crystal	symmetry	system	theory	remark	result
amorphous In-Ga-Zn oxide (In:Ga:Zn = 1:3:6)	-	Zn atom (bonded to 4 O at 1.92 to 2.08 Å), defect-free, quenched sample 5	LAK on r2SCAN geometries	such values missed their lab check; a learned potential made the glass	⁶⁷Zn quadrupolar coupling constant C_Q 22.5 MHz
ZrO2:(Sc,H) in the polar Pca2₁ phase, 3.12% cation-site Sc and 1.56% anion-site H	-	stress-free, one Zr31ScO63H SQS, homogeneous ferroelectric reversal, oxygen shifting across the cation planes via the Pbcm phase	LDA	the same calculation in r2SCAN+rVV10 missed its lab check; real films switch at far lower fields	forward intrinsic coercive field (maximum-slope estimate from the switching path) 14.1 MV/cm; intrinsic Ec from the steepest slope of the path (backward) 14.1 MV/cm
hydroxylated (-111) surface of monoclinic HfO2 with 2.3 terminal and 2.3 bridging OH groups per nm²	-	O atom (in C2H6GaO; bonded to H and Ga, and to Hf of the surface) of the adsorbed product of the step O-GaEt2* + H2O → O-GaEt(OH)* + C2H6 (earlier: GaEt3 binds at O-H and loses Et as C2H6), surface concentration Γ = 0.76 nm⁻²	r2SCAN on r2SCAN+rVV10 geometries	the product may have lower forms	ground-state Bader charge of O -1.31 e; Bader charge on core-ionised O, counting the hole's positive charge -0.85 e; Bader electrons gained by the adsorbate upon core-hole creation (overestimates the charge transfer) 0.22
reaction of the HF2⁻ anion with Hf(OH)3–OHf(OH)3 (model compound for HfO2) that cleaves the Hf–O linkage in water	-	explicit solvation by 4 further H2O, 1 mol dm⁻³ etchant, mechanism in which the metal first coordinates the new ligand	ωB97M-V/SMD//B3LYP-D4	this method missed its lab check; includes the metal's uptake of water; the metal may hold too few waters; forms with a further bridge, which can be much lower, were left out	Eel(product complex) − Eel(separated reactants) -243.3 kJ/mol
HfSiO4 film on the Si(001) substrate	-	O atom (bonded to 1 Si at 1.69 Å and 2 Hf at 2.13 to 2.19 Å; 5.4 Å from the defect's centre; 3.1 Å into the amorphous HfSiO4 from the interface) at an O vacancy (charge 0; 2.8 Å into the amorphous HfSiO4 from the interface) in a stack	HSE06 ΔSCF	atoms' shifts narrowly missed their lab check; one small model of the interface; includes a wider rearrangement of the stack; atoms move off their sites	ΔBE(O 1s) vs. the interior mean of defect-free amorphous HfSiO4 0.50 eV
an extra F atom in amorphous Ta75Si25	-	mean over cells, without zero-point energy	r²SCAN	not checked against measurements; for H in metallic glasses such barriers are mostly above the measured ones; a learned potential made the glass	per-atom permeation barrier relative to gaseous F2 -0.86 eV
amorphous indium gallium oxide with an atomic In:Ga ratio of 1:1	-	12 O atoms (those within 4 Å of the defect) at an O vacancy (charge 0; the missing O was bonded to 1 In and 2 Ga; nearest metals In at 1.5 Å, Ga at 1.8 Å, Ga at 2.5 Å, Ga at 3.0 Å and Ga at 3.6 Å)	r²SCAN	not checked against measurements; a learned potential made the glass	average initial-state O 1s core-level binding energy shift relative to the same atoms in the defect-free structure 0.15 eV
wurtzite AlN	P63mc	interstitial O, net spin 0 μB at charge 0 and 1 μB at charge -1	DD-r2SCAN	one charge is never the lowest (negative U)	ΔQ in the one-dimensional configuration coordinate diagram (0/-1) 4.51 amu^½ Å; maximum atomic displacement between charge states 0 and -1 0.82 Å
H-terminated 4H-SiC(000-1) (one H per surface C atom)	-	etch step (*Si)3CH + CH3(g) → (*Si)3C• + CH4(g) (CH3• taking H), lateral cell size: 0.98 nm²	HSE06-D3(BJ)//r2SCAN+rVV10	on the hexagonally stacked one of this polytype's two terraces	bottom of the slab's unoccupied states relative to vacuum at the end of the step, with any evolved gas removed -2.73 eV
Mo2C (molybdenum hemicarbide)	Pbcn	Mg_i defect	r²SCAN	-	q_Bader(Mg) 1.53 e; magnetic moment on the Mg atom 0 μ_B; trace of the relaxation volume tensor 13.1 Å3; closest Mg-C contact 2.32 Å; closest Mg-Mo contact 2.36 Å
densified amorphous SiO2	-	reaction Si-O + HCl → Si-Cl + H-O of one molecule with one Si-O bond, at one 1.65 Å bond picked for a low transition state, with the attacked Si bonded to 4 O, and the leaving O to 2 Si at an angle of 116° to the bond, before the molecule comes	r2SCAN+rVV10	the glass is a bond-switching model	q_Bader(attacked Si) 3.26 e; q_Bader(leaving O) -1.62 e
amorphous gallium zinc oxide with an atomic Ga:Zn ratio of 1:2	-	O atom (bonded to 1 Ga and 3 Zn; 3.72 Å from the defect) at an O vacancy (charge +2; the missing O was bonded to 3 Zn; nearest metals Zn at 1.8 Å, Zn at 1.9 Å, Ga at 3.0 Å, Ga at 3.1 Å and Ga at 3.2 Å)	LAK on r2SCAN geometries	such values missed their lab check; a learned potential made the glass; includes a lasting rearrangement of the glass	¹⁷O quadrupolar coupling constant C_Q -2.64 MHz